Computed values

Experimentally, In (phase not stated) has a mean surface energy of 0.674 J/m² (high temperature, printed temperature unit doubtful). Calculations on a (0001) slab of In (P63/mmc) (d_slab = 8.3 Å) with r²SCAN+rVV10 yield a specific surface energy of 0.5 J m⁻². Calculations on a (100) slab of FeCoPd (I4mm) (d_slab = 4.2 Å) with PET-OMat-S (machine-learned potential) yield a specific surface energy of 1.9 J m⁻².